DFT results

The etch step (*N)2Si(OH)2 + H2O(g) → (*N)Si(OH)3 + *NH (H2O breaking the Si-N back bond, with a neighbouring group of the surface as the proton's relay; once the site has reacted with 1 H2O) on amorphous Si3N4 with 4.3 NH2 and 4.3 NH per nm² (at the Si that starts bonded to O at 1.65, O at 1.66, N at 1.74 and N at 1.74 Å, whose 1.74 Å bond breaks, 1.16 nm² cell) was studied in RPBE//r²SCAN+rVV10 (remark: r2SCAN+rVV10 missed its lab check on barriers; its edge-sharing tetrahedra may be unusually reactive; one patch of a glass that a learned potential made; one site of one small amorphous model; the surface is metastable, as it has a lower form), where its activation energy from the adsorbed state equals 1.14 eV, its TS energy relative to isolated reactants equals 0.95 eV, its activation energy of the reverse reaction equals 1.60 eV and its largest energy rise from any state to a later one on the reaction profile (overall barrier) equals 1.14 eV. Within r²SCAN+rVV10 on rev-vdW-DF2 geometries, an ordered monolayer of the aminosilane C10H17NSi (O-H* + R-SiMe2(NMe2) → O-SiMe2R* + HNMe2, R = phenyl) on hydroxylated α-Al2O3(1-102), with 4.1 terminal OH and 4.1 bridging OH per nm² (2.05 molecules per nm², 1 per cell) (remark: this kind of calculation missed its lab check; such changes were mostly too negative) is found to have a work function shift relative to the uncoated surface, from the vacuum potential step in the absence of band bending of 0.04 eV. Within RPBE on r²SCAN geometries, vacancy-mediated Hf diffusion in Ti2N in P42/mnm, no. 136 (substituting for Ti, as a complex with a vacant Ti site) (remark: the same calculation in r2SCAN missed its lab check) is found to have an activation energy of diffusion at a fixed vacancy concentration of 2.11 eV. An Al–S defect pair (Al(Si)–S(O)) in alpha-quartz SiO2 (charge +3, C1 symmetry, local vibrational mode: the only one, mainly a stretch of O-S, in a phonon gap) was studied in RPBE at r²SCAN's lattice (remark: its lab check passed, but had no case like this; the structure may be metastable in r2SCAN), where its harmonic vibrational frequency equals 879 1/cm. Within harmonic transition-state theory on RPBE//rev-vdW-DF2, cyclo[CH(SiI2)CHCHCHCH]* → cyclo[CH(SiI)CHCHCHCH]* + I* on Co/Si-terminated CoSi2(110) (remark: no saddle, as the path falls straight to the products) is found to have a log10 of the reverse reaction rate per site in s⁻¹ at unit coverages and 300 °C of 10.4. A Lu–Lu defect pair (Lu(Hf)–Lu(Hf)) in baddeleyite-type HfO2 (total spin moment of 1 μB in the +1 charge state and 0 μB in the 0 charge state) was studied in HSE06 + one-dimensional multiphonon theory (remark: the host also self-traps holes; from an extrapolated curve; such values missed their lab check badly, and real capture can be far faster), where its direct NMP hole capture cross section, 150 K, charge state 0 equals 2.7e-15 cm². Within ωB97M-V//r²SCAN+rVV10, the reaction Zr(CH3COO)3* + F* → Zr vacancy + ZrF(CH3COO)3(g) at a top Zr atom (originally bonded to 6 F; already out on the surface, 6.4 Å from its lattice site) on fluorinated m-ZrO2(-111) with 18.0 F/nm² (rebuilt surface geometry, in-plane cell area 1.33 nm²) (remark: not checked against measurements; includes a rearrangement of the surface; the surface has many rebuilt forms, and lower ones may exist; the surface is metastable, as it has a lower form) is found to have an etch product desorption energy of 4.55 eV. The reaction O-Sn(NMe2)3* + H2O → O-Sn(NMe2)2(OH)* + HNMe2 (co-reactant's ligand exchange; following O-H* + Sn(NMe2)4 → O-Sn(NMe2)3* + HNMe2; the grafted Sn is bonded to one O and one OH of the surface) on hydroxylated β-Ga2O3(010), with 5.8 terminal OH and 5.8 bridging OH per nm² (1.37 nm² cell) was studied in RPBE//r²SCAN+rVV10 (remark: not checked against measurements; the reference surface relaxed to a lower form), where its adsorption energy prior to reaction, negative for binding equals -0.28 eV, its overall reaction energy, from separated reactants to separated products equals -0.97 eV, its reaction energy from separated reactants to separated products, best site found equals -1.38 eV and its energy of the adsorbed products relative to the separated reactants, before desorption equals 0.29 eV. Within rev-vdW-DF2, an ordered monolayer of the carboxylic acid C5H10O2 (R-COOH → RCOO* + H*, R = butyl, H* on a surface anion) on bare rutile GeO2(110) (2.8 molecules/nm², 1 per cell) (remark: this kind of calculation missed its lab check; sensitive to the slab's thickness; such changes were mostly too negative) is found to have a work function shift relative to the uncoated surface, from the vacuum potential step in the absence of band bending of -2.46 eV. the reaction Ti(N(CH3)2)2(NH)Cl* → Ti(N(CH3)2)2(HCl)N* on N/Ti-terminated TiN(100) was studied in optB88-vdW//rev-vdW-DF2 (remark: this method puts whole depositions too far uphill), where its energy of reaction with all species adsorbed separately equals 2.65 eV. Within TASK, V_O near the Al2O3/In0.5Ga0.5As(001) interface (As-terminated In0.5Ga0.5As) (1.8 Å from the upper As-terminated (001) face of In0.5Ga0.5As, interface 1, into amorphous Al2O3) (remark: one site in one model; one charge is only metastable; the carrier is trapped on other atoms nearby; the same calculation in HSE06 missed its lab check) is found to have an Et − Ev (+1/0), In0.5Ga0.5As of -0.32 eV. An O atom (neighbours Ga at 1.82 Å (which has 4 O), Ga at 1.89 Å (4 O), Ga at 2.12 Å (5 O); 2.59 Å from the defect) at an O vacancy (charge 0; the missing O was bonded to 3 Ga; nearest metals Ga at 1.4 Å, Ga at 1.7 Å, Ga at 2.1 Å, Ga at 3.1 Å and Ga at 3.6 Å) in amorphous In-Ga oxide (In:Ga = 1:5) was studied in r²SCAN ΔSCF (remark: not checked against measurements; a learned potential made the glass), where its ΔEB(O 1s) with respect to the pristine-film O average equals -0.41 eV. Within RPBE//rev-vdW-DF2, Ni(dmap)2 adsorbed on Ni/Si-terminated NiSi(111) precovered with 2.6 N(CH3)2 per nm² (1.54 nm² cell, dmap: 1-dimethylamino-2-propoxide) (remark: the same calculation in rev-vdW-DF2 missed its lab check on clean surfaces; the layer rearranges into a higher form than its reference, and a lower one may exist) is found to have an adsorption energy E_ads (negative = bound) of 0.47 eV. Within HSE06 on r²SCAN geometries, an In atom (bonded to 5 O and 1 H; to 5 O without the defect; 2.27 Å from the defect) at interstitial H (charge -1; as H on metal; nearest metals Zn at 1.7 Å, Zn at 1.9 Å, In at 2.3 Å, Zn at 2.5 Å and Zn at 3.1 Å) in amorphous oxide with a metal composition of In:Ga:Zn = 5:1:6 (remark: such values missed their lab check, which had only other elements; a learned potential made the glass; usually not the lowest form at this charge; includes a lasting rearrangement of the glass) is found to have a ¹¹⁵In nuclear quadrupole coupling constant (C_Q) of 284 MHz. Within RPBE on r²SCAN+rVV10 geometries, a ferroelectric Pca2_1 Hf0.5Zr0.5O2(111) film sandwiched between Re(0001) electrodes under short-circuit conditions (single-domain ordered-alloy slab with 6 cation planes, hexagonal close-packed rhenium strained to match it, abrupt contacts, P = 0 for cubic fluorite) (remark: the same calculation in r2SCAN+rVV10 missed its lab check; includes any change in the interface's bonding) is found to have a change in electron barrier height on polarisation reversal (pointing away from the electrode minus towards it) of -0.15 eV. Within ωB97M-V//ωB97X-D3(BJ), the protonolysis reaction In(CH3)3(g) + CH3SH(g) → In(CH3S)(CH3)2(g) + CH4(g) is found to have a κ_Eckart (highest TS, 100 °C) of 3.2, a κ_Eckart (highest TS, 200 °C) of 2, a κ_Eckart (highest TS, 300 °C) of 1.6 and a κ_Eckart (highest TS, 400 °C) of 1.4. Within LAK ΔSCF on r²SCAN geometries, a Ga atom (with a share of the trapped electrons; neighbours O at 1.82, 1.84 and 1.95 Å; nearest metal In at 2.60 Å; 1.47 Å from the defect) at an O vacancy with one H 3.2 Å away (charge -1; as H on metal; the missing O was bonded to 2 In, 1 Ga and 1 Zn; the metals nearest to the vacant site are Ga at 1.5 Å, In at 1.9 Å, In at 2.1 Å, Ga at 3.7 Å and In at 3.8 Å) in amorphous oxide with a metal composition of In:Ga:Zn = 4:1:1 (remark: not checked against measurements; a learned potential made the glass; it may ionize in a larger cell; metals trap two of the electrons, and in HSE06 such forms are almost never as stable as charge +1; includes a lasting rearrangement of the glass; without the cell's charged background, about 0.2 eV higher per unit of positive charge) is found to have a ΔEB(Ga 2p) with respect to the pristine-film Ga average of -0.53 eV. tin on the zinc site near the interface of a-Al2O3 on a-InGaZn4O7 (0.3 Å deep in the a-Al2O3 layer measured from interface 2, bonded to 3 O) was studied in HSE06 hybrid DFT (remark: one site in one model; shallow levels aren't counted), where its stable charge state at the a-InGaZn4O7 VBM equals 2 e and its stable charge state with the Fermi level at the conduction band minimum of a-InGaZn4O7 equals 0.00 e. near-interface O vacancy in HfO2/GaN(0001) (amorphous HfO2 on GaN(000-1) (N face), interface no. 2, 1.9 Å from the interface into the HfO2, site with 2 Hf nearest neighbours) was studied in HSE06 hybrid DFT (remark: one site in one model; one charge is only metastable; the glass itself may hold the carrier; a nearby site is lower; a lower state of another sort isn't counted; includes a wider rearrangement of the stack; not converged with the cell's size; a lower structure may be missing; this method missed its lab check), where its Et − Ev (+2/+1), GaN equals 3.85 eV, its energy from the +2/+1 defect transition level up to the GaN CBM equals -0.64 eV, its +2/+1 CTL referenced to the VBM of amorphous HfO2 equals 4.63 eV and its E_CBM(a-HfO2) − ε(+2/+1) equals 0.92 eV. [Au(NO3)(H2O)] = [Au(NO3)(OH)]⁻ + H⁺ in aqueous solution (ligand, in any protonation state: nitrate) was studied in PBE0-D3(BJ)/SMD//B3LYP-D4 with no outer waters and a literature proton hydration energy (remark: the same calculation in ωB97M-V/SMD missed its lab check; the method's mean absolute error on like measurements is 4.1 log units), where its ionisation constant pKa at 25 °C equals 4.3. Within r2SCAN meta-GGA, a free-standing 0.75 nm thick (101) film of CuAl2 in I4/mcm (12 atomic layers, both faces Al-terminated and cut 0.34 Å above the next Cu layer, with 4.3 O atoms/nm² adsorbed in an ordered layer on the top face) (remark: this method missed its lab check on elements' work functions) is found to have a work function Φ averaged over both faces of 4.54 eV. Within HSE06 hybrid DFT, Y on Zr's site in ZrO2 in P42/nmc (remark: the host's gap may be too narrow; not checked against measurements) is found to have a (1+/1-) charge transition level above the VBM of 1.50 eV and a (1+/1-) charge transition level below the CBM of 4.20 eV. Within r2SCAN meta-GGA, Sc at the coincidence interface of Cu(111) with Al-terminated α-Al2O3(0001) (substituting on the most compressed Cu site, one solute atom per 0.72 nm², matched at 13:4 surface cells, rotated by 13.9°, Al2O3 strained by -4.2% and -4.2%) (remark: not checked against measurements; an idealized interface, with no sites tried inside the Al2O3; the cell's two interfaces act on each other across the thin layer) is found to have an energy of the segregated solute minus that of the solute on a substitutional site in bulk Cu of -2.68 eV. Within PBEsol on HSE06 geometries, As on N's site next to Li on Ga's site in wurtzite GaN in P63mc (charge -1, spin 1/2, about C3v symmetry, nucleus: Ga with 4 N at 1.90 to 1.97 Å and 1 Li at 2.64 Å, 4.64 Å from the atom with the most spin, mean of 3 alike) is found to have a ⁶⁹Ga quadrupole coupling constant of -9.82 MHz and a Voronoi atomic spin population ρ of 0.007 electrons.